{"compound": "Mg3CdTe4", "space_group": "P-43m", "system": "Y on Cd's site, an ordered alloy", "method": "r2SCAN+rVV10", "d_min(Y–Te), q = 0 [Å]": 2.98, "displacement of Y from the lattice site in charge state 0 [Å]": 0.01}